{"compound": "alpha-Ta2C", "space_group": "P-3m1", "method": "r²SCAN", "589 nm refractive index": 3.567, "193 nm refractive index": 2.119}
{"compound": "Hf2CN", "space_group": "C2/m", "method": "r²SCAN", "589 nm refractive index": 0.962, "193 nm refractive index": 2.488}
{"compound": "Mn2IrCo2PdGa2", "space_group": "P-4m2", "system": "under 8 GPa pressure", "method": "PBEsol", "remark": "doubtful: two programs disagree under PBEsol", "589 nm refractive index": 3.556, "extinction coefficient k at 589 nm": 2.989}
{"compound": "Rb2In2PbSn", "space_group": "P4mm", "method": "LDA", "589 nm refractive index": 3.595, "193 nm refractive index": 0.389, "extinction coefficient k at 193 nm": 1.264}
{"compound": "CaHgGe", "space_group": "P4/nmm", "method": "r²SCAN", "remark": "doubtful: two programs disagree under PBEsol", "589 nm refractive index": 4.728}
{"compound": "InMn2Rh3", "space_group": "P4/mmm", "method": "MS1", "remark": "doubtful", "589 nm refractive index": 2.653}
{"compound": "Au2AgCu2In", "space_group": "P-6m2", "method": "r²SCAN", "589 nm refractive index": 1.615, "extinction coefficient k at 193 nm": 1.538}
{"compound": "Cd3PbS3Se", "space_group": "P4/mmm", "method": "r²SCAN", "remark": "doubtful: two programs disagree under PBEsol", "589 nm refractive index": 3.814, "extinction coefficient k at 589 nm": 0.611}